Q: What does PET-OMat-S (machine-learned potential) give for a neutral Sb vacancy in zinc-blende InSb (F-43m) (32-atom cell, In-rich)?
A: The energy of formation is 1.79 eV.

Task: estimate the PET-OMat-S+D3(BJ) (machine-learned potential) result for S(W)⁰ (next to 3 S and 3 Se) in W2Mo2SSe7 (P3m1) (36-atom simulation cell, with respect to the elemental phases).
Answer: energy of formation 4.49 eV

Q: What does PBE+D3(BJ) give for v(Se)⁰ (site 1 of 2) in NbSe2 (niobium(IV) selenide) (P63/mmc) (Nb-rich limit, 36-atom supercell)?
A: The energy of formation is 0.97 eV.

Q: What does r2SCAN give for Pd(Pt)⁰ (site 1 of 2) in PtPd2NiSi4 (Pm) (32-atom simulation cell, with respect to the elemental phases) (remark: doubtful: it includes the strain energy of another functional's geometry)?
A: The energy of formation is 0.41 eV.

Q: What does PBEsol give for v(As)⁰ (next to 1 Ga and 3 In) in InGa2As3 (Cm) (+0.8% equibiaxial strain in (10-10) ∥ cubic {211}, supercell size: 24 atoms, pure elemental reservoirs)?
A: The energy of formation is 2.04 eV.

Task: estimate the SevenNet-0 (machine-learned potential) result for a neutral H interstitial in L12 NbRu3 (Pm-3m) (32-atom cell, Ru-rich).
Answer: energy of formation -0.26 eV

Q: What does r2SCAN give for a neutral Mg vacancy (site 3 of 4) in Mg4GeSiO8 (Ima2) (28-atom cell, from the pure elements) (remark: doubtful: it includes the strain energy of another functional's geometry)?
A: The energy of formation is 9.31 eV.

Task: estimate the AM05 result for a neutral Mo-on-W antisite (next to 3 Ge and 7 Si) in W2MoGeSi5 (Cm) (27-atom cell, from the pure elements) (remark: doubtful: it includes the strain energy of another functional's geometry).
Answer: energy of formation -0.52 eV

Q: What does LDA give for v(Si)⁰ (next to 4 Si) in GeSi3 (P2/m) (Si-rich limit, 32-atom supercell) (remark: doubtful: it includes the strain energy of another functional's geometry)?
A: The energy of formation is 3.34 eV.

Task: estimate the PBEsol result for H(i)⁰ in NaAg2 (Fd-3m) (Ag-rich limit, 24-atom supercell) (remark: doubtful: it includes the strain energy of another functional's geometry).
Answer: energy of formation 0.27 eV

Task: estimate the PET-OMAD-S+D3(BJ) (machine-learned potential) result for v(S)⁰ in WS2 (tungsten(IV) sulfide) (P63/mmc) (S-rich limit, 24-atom supercell).
Answer: energy of formation 3.70 eV

Q: What does SevenNet-l3i5 (machine-learned potential) give for Ge(Si)⁰ (next to 4 Si) in SiGe (P-3m1) ((0001) biaxial strain ε = -1.2%, 32-atom cell, Si-rich limit)?
A: The energy of formation is -0.14 eV.

Q: What does PBE give for a neutral As vacancy in Mg2AsI (R3m) (28-atom cell, from the pure elements)?
A: The energy of formation is 2.59 eV.

Q: What does TPSS give for C(Si)⁰ (site 2 of 2) in PbSi2C3 (P63mc) (36-atom simulation cell, with respect to the elemental phases) (remark: doubtful: it includes the strain energy of another functional's geometry)?
A: The energy of formation is 4.61 eV.

Task: estimate the PET-OMat-S (machine-learned potential) result for Sb(P)⁰ in Al5PAs3Sb (R3m) (40-atom simulation cell, with respect to the elemental phases).
Answer: energy of formation 1.00 eV

Q: What does PBE give for Ge(i)⁰ in Si4GeC3 (P-43m) (32-atom simulation cell, with respect to the elemental phases) (remark: doubtful: it includes the strain energy of another functional's geometry)?
A: The energy of formation is 3.64 eV.